Computed values

DFT (PBEsol) gives the band of the Si-O stretch of O bonded to Mo and Si (mixed with the Mo-O stretch of O bonded to Mo and Si; one mode per cell) at the reacting site after the step O-MoCl4* + H2O → O-MoCl3(OH)* + HCl (earlier: MoCl5 binds at O-H and loses Cl as HCl) on alpha-cristobalite SiO2 (101) surface carrying 4.9 × 10¹⁴ single silanols/cm² (1.6 nm² per periodic cell) (remark: the product may have lower forms) an avg. bond length (stretching bonds) of 1.673 Å.
binary-encounter-Bethe (BEB) theory on G0W0 levels//ωB97X-D3(BJ) predicts that gaseous NbCl (name: niobium monochloride) (remark: not checked against measurements) has a maximum total electron-impact ionization cross section of 10.8 Å² and an electron energy E_max at peak ionization cross section of 58 eV.
RPBE ΔSCF on r²SCAN+rVV10 geometries gives a C atom (in C11H10Co2O5; bonded to O and Co; one of 4 alike) of the adsorbed product of the step CCTBA → CO* + C11H10Co2O5* (CCTBA dissociates at its Co-C bond) on bare (100) face of TiN (at a coverage of 0.86/nm²) (remark: its lab check passed, but had no case like this; the product may have lower forms) an EB(C 1s) (EF = 0, calibrated to one experimental line) of 285.87 eV.
DFT-LDA predicts that polar orthorhombic (Pca21) Hf0.75Zr0.25O2 with La on 12.5% of the cation sites and compensating vacancies on 3.12% of the O sites (stress-free, one quasi-random Hf21Zr7La4O62 cell, uniform polarization reversal with the polar and spacer layers swapping roles) (remark: the same calculation in r2SCAN+rVV10 missed its lab check; real films switch at far lower fields) has an intrinsic coercive field for forward switching, from the steepest slope of the energy path of 29.0 MV/cm and a theoretical intrinsic coercivity from the steepest slope of the polarization-reversal path, backward of 3.5 MV/cm.
RPBE predicts that a single Fe adatom at an A step (with a square microfacet) of Hf(0001) (remark: the same calculation in r2SCAN+rVV10 missed its lab check on metal adatoms; functionals disagree on its spin; the slab's magnetism may be an artefact) has an adatom adsorption energy at the lower step edge, referenced to the isolated atom (negative if bound) of -4.372 eV.
HSE06 hybrid DFT gives interstitial Co in rhombohedral BaTiO3 (R3m) (remark: a lower state may be missing; not converged with the cell's size; less sure for a partly filled d or f shell; a charge may not be stable; the host's gap is unsure; this method missed its lab check) a (0/1+) CTL above the VBM of 3.56 eV and a (0/1+) CTL below the CBM of 0.60 eV.
PBEsol + harmonic transition-state theory on rescaled r²SCAN geometries and vibrations gives interstitial H diffusion in Ti5Si3 (pentatitanium trisilicide) (P63/mcm, hexagonal) (w/o tunneling, ∥ [001] (fastest axis), P_H2 = 1 bar, hypothetical dilute solid solution with no compound formed) (remark: not checked against measurements; beyond the dilute limit, so only a formal value) a base-10 logarithm of the permeability in atoms per meter per second at 100 °C of 23.0, a base-10 logarithm of the permeability in atoms per meter per second at 400 °C of 21.0 and a base-10 logarithm of the permeability in atoms per meter per second at 800 °C of 20.0.
RPBE//rev-vdW-DF2 gives the reaction CHCHCHCHCO* + O* → CCHCHCHCO* + OH* on Pt(111) an ETS − EIS, with the reactants adsorbed separately as the initial state of 1.49 eV.
r²SCAN on HSE06 geometries gives a C antisite on the Si site next to Sc replacing Si in 4H-silicon carbide (polytype: 4H, defect charge: 0, total spin: 1/2, sites: hexagonal Si and quasi-cubic Si, approx. defect point group: Cs) a total spin population on the C atoms of 0.95 electrons, a total spin population on the Sc atoms of 0.01 electrons and a total spin population on the Si atoms of 0.04 electrons.
DD-RSH-CAM predicts that Mo replacing Al in Ga3AlP4 (P-43m, cubic) (alloy with an ordered atomic arrangement) (remark: less sure for a partly filled d or f shell) has a (0/1+) CTL above the VBM of 1.18 eV, a (0/1+) CTL below the CBM of 1.19 eV, a (1−/0) CTL above the VBM of 1.70 eV and a (1−/0) CTL below the CBM of 0.68 eV.
DD-PBE0 on HSE06 geometries predicts that Al replacing La next to a H interstitial in hexagonal lanthanum oxide (P-3m1, trigonal) (charge 0, spin 1/2, about C1 symmetry, nucleus: La with 7 O at 2.33 to 2.92 Å, 3.74 Å from the atom with the most spin) (remark: this charge is never the stable one; the cell is far too small for this state) has a site spin magnetisation (Voronoi-cell integration) of 0.110 electrons.
DFT (PBEsol) predicts that the band of the rock of CH3 bonded to Al and Ir (the higher in wavenumber of 2 such; one mode per cell) at the reacting site before the step Cl* + AlMe2* → AlMe2Cl (earlier: AlMe2Cl monomer dissociates at its bond to Cl) on bare Ir(111) (1.0 nm² cell) (remark: such values missed their lab check in r2SCAN+rVV10) has a vibrational frequency in the harmonic approximation of 750 cm-1.
r2SCAN meta-GGA gives an O atom (bonded to 2 In and 2 Zn; 3.19 Å from the defect) at an O vacancy with one H 4.3 Å away (charge -1; as H on metal; the missing O was bonded to 2 In and 2 Zn; the metals nearest to the vacant site are In at 1.7 Å, Zn at 1.9 Å, Zn at 2.0 Å, Zn at 2.6 Å and Zn at 3.3 Å) in In-Ga-Zn oxide (amorphous, 1:1:2 metal atomic ratio) (remark: not checked against measurements; a learned potential made the glass; it may ionize in a larger cell; metals trap two of the electrons, and in HSE06 such forms are almost never as stable as charge +1; includes a lasting rearrangement of the glass; without the cell's charged background, about 0.2 eV higher per unit of positive charge; with the core hole its sign may differ) an initial-state chemical shift of the O 1s binding energy from its mean in the defect-free film of -0.15 eV and an O 1s binding energy shift in the initial-state approximation, relative to the same atom without the defect of -0.22 eV.
HSE06 on r²SCAN geometries gives an O atom (bonded to 1 Ga and 3 Zn at 1.85 to 2.11 Å) in a-GaZnO (Ga:Zn = 1:1) (quenched, defect-free, sample ID 5) (remark: such values missed their lab check; a learned potential made the glass) a C_Q(¹⁷O) of 2.71 MHz.
r2SCAN meta-GGA predicts that C replacing Al next to an Al vacancy defect in alpha-alumina (R-3c, rhombohedral) (charge +2, C1 but nearly C3 symmetry, local vibrational mode: the 2nd highest of 3) (remark: its lab check passed, but had no case like this; the ground state's spin is unsure; a nearby empty level may soften the modes too much) has a vibrational frequency in the harmonic approximation of 1461 cm-1 and a harmonic wavenumber ν̃ with the defect's carbon-12 atom replaced by carbon-13 of 1419 cm-1.
ωB97X-D3(BJ) gives the reactant complex of the gas-phase abstraction Pt(acac)2 + Cl → Pt(CH3C(O)CHC(CH2)O)(acac) + HCl (doublet; acac: acetylacetonate) a relative entropy at 298 K and 1 bar (vs. separated reactants) of -118.5 J/(mol K), a length of the additional Pt-Cl bond between the two reactants of 2.46 Å, an order of the additional platinum-chlorine bond between the two reacting species from Mayer analysis of 0.72, a sum of Hirshfeld charges on the atoms of the first reactant of 0.37 e and a net unpaired spin population on the atoms from the first reactant of 0.62.
r²SCAN on r²SCAN+rVV10 geometries gives a surface Cu atom (bonded to 9 Cu, and to N of the adsorbate; 0.1 Å above the adsorbate-free surface's top heavy atom; one of 3 alike) beside the adsorbed product of the step NMe2* → NMe* + CH3* (earlier: NMe2 is adsorbed alone) on clean Cu(111) (at a coverage of 1.14/nm²) (remark: the product may have lower forms) an initial-state Bader charge of Cu (no core hole) of 0.20 e and a Bader atomic charge q(Cu) in the core-hole final state, hole charge counted of 0.68 e.
HSE06 on r²SCAN geometries predicts that an excess Rh atom in non-crystalline AlN (net charge 0, mean of the cells) (remark: not checked against measurements; a learned potential made the glass) has an energy barrier to migrate 10 Å from the most stable site of 3.23 eV.
r²SCAN-D4/SMD//B3LYP-D4 predicts that the aqueous oxidation of the Si-Si bond of SiH2-SiH2 in the ring SiH2(SiH2)4 (a cluster model of amorphous silicon) by peracetic acid (with 3 extra water molecules treated explicitly, 1 mol L⁻¹ etchant, oxidation via a multistep mechanism) (remark: this method missed its lab check) has an overall free-energy barrier ΔG‡ (25 °C, largest climb from the reactants or any earlier minimum) of 81.2 kJ/mol and a decadic logarithm of the Eyring–Polanyi rate per bond in s⁻¹ at 25 °C with etchant at 1 mol dm⁻³ of -1.4.
HSE06 on r²SCAN geometries gives BAs (F-43m) with Te on 3.12% of the As sites (1.1×10²¹ cm⁻³) (periodic array of neutral dopants, at the undoped r2SCAN lattice, no spin-orbit coupling) (remark: not checked against measurements) an EF relative to the CB edge of 0.301 eV.
harmonic transition-state theory on rev-vdW-DF2 gives the reaction Rh(cod)(Cp)* → Rh(cyclo[CH2CH2CHCHCH2CHCHCH])(Cp)* + H* on Rh(111) precovered with 7.6 CO per nm² (1.57 nm² cell, cod: 1,5-cyclooctadiene) (remark: this method missed its lab check on clean surfaces' barriers; the barrier may be too high, as the path starts above the reactants' lowest state; may be too fast, as any rise to the separated fragments isn't counted) a log10(k1/s⁻¹), forward step, T = 200 °C of 2.6, a log10(k1/s⁻¹), forward step, T = 300 °C of 4.5 and a log10(k1/s⁻¹), forward step, T = 400 °C of 5.9.
DD-PBE0 on HSE06 geometries gives B on Ga's site next to Mn on Ga's site in wurtzite GaN (P63mc) (charge -1, spin 5/2, about C1 symmetry, nucleus: Ga with 4 N at 1.91 to 1.96 Å, 3.2 Å from the atom with the most spin) a CQ(⁶⁹Ga) of -9.14 MHz and a site spin magnetisation (Voronoi-cell integration) of 0.007 electrons.
r2SCAN meta-GGA predicts that In on Ta's site in amorphous Ta75Si25 (mean over sites) (remark: not checked against measurements; a learned potential made the glass; only 1 site gave a value; sites were chosen for an easy hop of the host's atom) has an Em (hop into adjacent Ta vacancy) of 0.18 eV and a vacancy-assisted diffusion activation energy measured from the Ta self-diffusion value (difference of migration barriers, less the binding to the vacancy) of -0.78 eV.
r²SCAN+rVV10//rev-vdW-DF2 predicts that the reaction HN(CH3)2* → N(CH3)2* + H* on Al-terminated γ-TiAl(110) precovered with 8.8 C per nm² (slab cell with a surface area of 1.37 nm²) (remark: the same calculation in rev-vdW-DF2 missed its lab check on clean surfaces' barriers; the surface itself rearranges; the layer rearranges into a lower form than its reference; the layer has a lower arrangement that the search missed; counts from the reactant's rearranged layer; may include a further rebuilding of the surface; the layer is metastable; the slab's lower magnetic state isn't used) has a forward barrier Ea,fwd, referenced to the adsorbed reactant of 0.46 eV.
HSE06 ΔSCF on r²SCAN geometries predicts that Au replacing Zr in m-zirconia (charge +1, atom: Au with 6 O at 1.97 to 2.10 Å, part of the defect) (remark: such values missed their lab check, which had only other elements; the frozen core may make Au's shifts too large) has an Au 4f core-level binding energy shift relative to substitutional Au on the Zr site in charge state -3 of 5.41 eV.
binary-encounter-Bethe (BEB) theory on G0W0 levels//ωB97X-D3(BJ) predicts that gaseous InH2(OSiMe3) (name: dihydrido(trimethylsiloxo)indium) (remark: not checked against measurements) has a total cross section for ionization by electron impact at 12 eV of 0.596 Å², a total cross section for ionization by electron impact at 15 eV of 2.75 Å², a total cross section for ionization by electron impact at 20 eV of 7.40 Å², a total cross section for ionization by electron impact at 30 eV of 13.7 Å², a total cross section for ionization by electron impact at 50 eV of 18.9 Å² and a total cross section for ionization by electron impact at 70 eV of 19.9 Å².
DD-r²SCAN gives B on Be's site in wurtzite BeO (P63mc) (net spin 0 μB at charge -1 and 1 μB at charge -2) (remark: it has rearranged away from the named sites; one charge is never the lowest (negative U); one vibration describes it poorly; such values missed their lab check) a Huang-Rhys parameter for charge state -1, from the relaxed geometry of charge state -2 of 41, a 1D effective phonon energy ħΩ, charge -1, -1/-2 CCD of 61 meV, a 1D effective phonon energy ħΩ, charge -2, -1/-2 CCD of 55 meV and a full width at half maximum of the emission band at 0 K for hole capture at charge -2 of 0.75 eV.
r²SCAN+rVV10 gives the reaction O-H* + GaMe3 → O-GaMe2* + CH4 (first ligand exchange) on hydroxylated monoclinic HfO2 (-111) with terminal and bridging OH densities of 2.3 and 2.3 nm⁻² respectively (A_cell = 1.31 nm²) (remark: other bonds change too) a vibrational zero-point contribution to the energy barrier from the adsorbed state of -0.12 eV, a ZPE contribution to the barrier height measured from the separated reactants of -0.05 eV and a ZPE correction to the reaction energy from separated reactants to separated products of -0.01 eV.
r²SCAN ΔSCF on r²SCAN+rVV10 geometries predicts that an F atom (in C5HF6O2; bonded to C; 3.2 Å above the adsorbate-free surface's top heavy atom; one of 3 alike) of reacted hexafluoroacetylacetone (enol) (split into C5HF6O2 (on Y) and H (on O)) on Y2O3(111) (bixbyite, fluorinated, bridging F at 3.1 nm⁻²) (at a coverage of 0.52/nm²) (remark: its lab check passed, but had no case like this; other products may be lower) has a F 1s binding energy (referenced to the vacuum level of the adsorbate-free surface, calibrated to one measured line) of 693.34 eV.
r²SCAN+rVV10 gives the (010) surface of β (C2/m) Ga2O3 (water chemical potential of -1.0 eV referenced to the isolated H2O molecule at 0 K, most stable termination found) (remark: this method missed its lab check) a γ_surf of 1.06 J/m2.
ωB97M-V//r²SCAN+rVV10 predicts that O3 on the clean rutile GeO2(110) surface (molecular adsorbate, areal density 0.93 nm⁻²) (remark: depends on the slab's thickness) has an adsorption energy (negative if bound) of -0.56 eV.
HSE06 ΔSCF on r²SCAN+rVV10 geometries predicts that a surface O atom (bonded to 3 Zn, and to Zn of the adsorbate; 1.6 Å below the adsorbate-free surface's top heavy atom) beside the adsorbed product of the step O-H* + ZnEt2 → O-ZnEt* + C2H6 on hydroxylated wurtzite ZnO(10-10), with 3.0 terminal OH, 3.0 bridging OH and 3.0 H2O per nm² (coverage 0.75 per nm²) (remark: its lab check passed, but had no case like this; the product may have lower forms) has an O 1s binding energy (referenced to the vacuum level of the adsorbate-free surface, calibrated to one measured line) of 535.20 eV and an EB(O 1s) − EB(substrate O 1s) of 0.25 eV.